MgCd2ZnS3O in Pm / PBE / compression modulus: 45 GPa
rutile GeO2 in P42/mnm, (100) surface, 6.7 Å film / PBE / electron affinity (EA): 6.30 eV
NiSe, (11-20) film, about 10 Å thick, with Te for the outermost Se / PBE+D2 / D(E) averaged from about 0.2 eV below to about 0.2 eV above EF: 0.519 states/eV per atom
Cu3Au-type PtNi3 (111), 4.2 Å film / PBEsol (remark: doubtful: it includes the strain energy of another functional's geometry) / E_surf: 2.15 J/m^2
HfMoN2 in P-6m2, (11-20) surface, 7.4 Å film / PBEsol / average nearest-neighbour interatomic distance: 2.091 Å / slab thickness d between the centres of the outermost atoms: 6.017 Å / minimum distance between any two atoms: 2.016 Å
Bi2O2ClBr in P21/m, sheet, 1 layer / PBE+D3(BJ) / cleaving energy: 0.36 J/m^2
PbSnSTe in R3m / MACE-MPA-0 (machine-learned potential) (remark: doubtful: the cell is unstable against strain in DFT) / Hill-averaged shear modulus GH: 12.90 GPa / E_VRH: 33.41 GPa / elastic stiffness coefficient c11: 57.96 GPa / elastic stiffness coefficient c12: 21.78 GPa / elastic stiffness coefficient c13: 19.58 GPa / elastic stiffness coefficient c33: 27.07 GPa
MgZn3O4 in Cm / PBEsol / a-axis length: 11.79 Å / lattice parameter b: 3.252 Å / unit-cell edge length c: 5.604 Å / crystal density: 4.995 g/cc / average nearest-neighbour interatomic distance: 1.967 Å / β angle of the conventional unit cell: 118.4 °
SnGeSe4 in P-3m1, In_Sn defect, 1 in 4 / PBE+D3(BJ) / a-axis length: 3.763 Å / unit-cell edge length c: 11.28 Å / average nearest-neighbor distance at the 6-coordinate dopant site: 2.722 Å / atomic volume change ΔΩ/Ω0: -2.335 %
Ga2PAs, (100) slab, about 8 Å thick ({11-20} on the underlying hexagonal axes), with N for the outermost As / PBE / electron affinity (EA): 4.04 eV
SiGe (001) in Pmma, 5.5 Å film, hydrogen-capped / HSEsol / electron affinity (EA): 3.08 eV
MgBe4SSe4 in Imm2, Sb_S defect, 1 in 5 / r²SCAN / calculated widest DOS gap near the Fermi level EF: 1.786 eV / calculated occupied-unoccupied gap: 0.928 eV